DFT results

r2SCAN+rVV10 run on bilayer of α-In2Se3 (fourfold side up) on α-In2Se3 (fourfold side down) midway between AbBcA BaCcB and AbBcA CbAaC stacking, at -4% biaxial strain, sites lettered from the bottom, anions in capitals (remark: not checked against measurements; a layer's own planes slip at some shifts, so it may keep its form only by symmetry) finished: energy relative to AbBcA BaCcB stacking = 16.69 meV per unit cell, interlayer spacing between the facing atomic planes = 3.264 Å